Formula, Space group, Functional, Plasmonic quality −ε1/ε2 at 532 nm, Reflectance at 532 nm [%], Transmittance of daylight through a film 10 nm thick [%], Contrast of the reflectance between polarisations at 532 nm [points]
BaCu, P63/mmc, r²SCAN+rVV10, 0.63, 52, 50, 10